| crystal | symmetry | case | theory | remark | result |
|---|---|---|---|---|---|
| zinc-blende silicon carbide | - | Ca replacing C (CaC), charge state +2, off-center Ca, free-carrier scattering neglected, defect concentration 1×10²⁰ cm⁻³ | HSE06 (partly with r2SCAN force constants) + T-matrix and Boltzmann transport | the same calculation in r2SCAN missed its lab check on dopants that give free carriers; from a small supercell, whose images affect the defect strongly | ⟨τ_ph-def⁻¹⟩ at 2 THz (mass difference only) 0.069 ns⁻¹; ⟨τ_ph-def⁻¹⟩ at 3 THz (mass difference only) 0.40 ns⁻¹; ⟨τ_ph-def⁻¹⟩ at 4 THz (mass difference only) 1.5 ns⁻¹; ⟨τ_ph-def⁻¹⟩ at 6 THz (mass difference only) 15 ns⁻¹; ⟨τ_ph-def⁻¹⟩ at 8 THz (mass difference only) 65 ns⁻¹; ⟨τ_ph-def⁻¹⟩ at 12 THz (mass difference only) 28 ns⁻¹ |
| indium gallium zinc oxide | R3m | As replacing O (AsO), ordered structure, O site coordinated by 1 Ga and 3 Zn, neutral charge state, 1 unpaired electron, defect concentration 1×10²⁰ cm⁻³ | r2SCAN + T-matrix and Boltzmann transport | this method missed its lab check; leaves out scattering by the defect's spin or reorientation; the real, disordered material conducts heat much less well | ⟨τ_ph-def⁻¹⟩ at 0.5 THz (mass difference only) 0.0043 ns⁻¹; ⟨τ_ph-def⁻¹⟩ at 1 THz (mass difference only) 0.075 ns⁻¹; ⟨τ_ph-def⁻¹⟩ at 1.5 THz (mass difference only) 0.46 ns⁻¹; ⟨τ_ph-def⁻¹⟩ at 2 THz (mass difference only) 1.9 ns⁻¹; ⟨τ_ph-def⁻¹⟩ at 3 THz (mass difference only) 12 ns⁻¹; ⟨τ_ph-def⁻¹⟩ at 4 THz (mass difference only) 23 ns⁻¹ |